DFT results

Calculations on Ni2Cu3 (space group C2/m) with PW91 (remark: doubtful: it includes the strain energy of another functional's geometry) yield an E_f of 0.04 eV/atom.